Formula & Space group & Method & Result \\
\hline
monoclinic ScAs3S6 & C2/m & r²SCAN+rVV10 & theoretical minimum direct band gap 1.18 eV \\
tetragonal Y2MoO5 & P4/m & HSE06 & theoretical minimum direct band gap 1.73 eV; density 5.62 g cm⁻³; formation energy with respect to competing phases 22 meV/atom \\
orthorhombic Be3Bi2P4 & Pna2_1 & r²SCAN+rVV10 & theoretical minimum direct band gap 0.91 eV \\
Mg6CoO8 & Fm-3m & r²SCAN+U & theoretical minimum direct band gap 2.33 eV \\
monoclinic AgTiNbO5 & Cm & r²SCAN & theoretical minimum direct band gap 2.01 eV \\
tetragonal MgTa2N4 & P4_12_12 & r²SCAN & theoretical minimum direct band gap 1.12 eV \\
rhombohedral chromium trifluoride & R-3c & r²SCAN+U & theoretical minimum direct band gap 3.98 eV \\
MgSnSb2 & Pna21 & HSE06 & theoretical minimum direct band gap 1.09 eV; theoretical band gap including spin-orbit coupling 0.86 eV \\
rhombohedral Ca4RuO6 & R-3c & HSE06 & theoretical minimum direct band gap 1.94 eV \\
orthorhombic ScNbF7 & Imma & HSE06+D3 & theoretical minimum direct band gap 3.02 eV; density 3.05 g cm⁻³ \\
monoclinic ordered Mg0.4Cd0.6S & C2/m & HSE06 & theoretical minimum direct band gap 2.25 eV; theoretical band gap including spin-orbit coupling 1.73 eV \\
rhombohedral MgSc2ZrO6 & R3 & r²SCANh & theoretical minimum direct band gap 6.02 eV; theoretical band gap including spin-orbit coupling 5.98 eV; density 4.33 g cm⁻³; formation energy with respect to competing phases 50 meV/atom \\
monoclinic RbHg2O2 & C2/m & HSE06 & theoretical minimum direct band gap 2.08 eV; theoretical band gap including spin-orbit coupling 1.94 eV \\
triclinic Ag4RuO5 & P-1 & r²SCAN & theoretical minimum direct band gap 0.29 eV \\
MgMn2O4 & I41/amd & r²SCAN+U & theoretical minimum direct band gap 1.75 eV \\
trigonal bismuth uranate & P-3m1 & r²SCANh & theoretical minimum direct band gap 2.95 eV; density 10.09 g cm⁻³ \\